Simulation summary

When a La–F defect pair ($\mathrm{La_{Hf}}$–$\mathrm{F_{i}}$) in m-hafnium dioxide (charge -2, atom: O with 2 Hf at 2.00 to 2.09 Å, 1 La at 2.35 Å, 1 F at 2.38 Å and 1 O at 2.39 Å, 2.3 Å from the defect) is calculated with r²SCAN ΔSCF (remark: such values missed their lab check), the O 1s XPS chemical shift vs. the equivalent site in the defect-free crystal is -1.13 eV, the O 1s binding energy minus its site-averaged value in the defect-free lattice is -1.38 eV, the initial-state O 1s binding-energy shift with respect to the corresponding site in the pristine crystal is -1.05 eV and the final-state contribution to the O 1s core-level shift relative to the same site in the perfect crystal is -0.08 eV.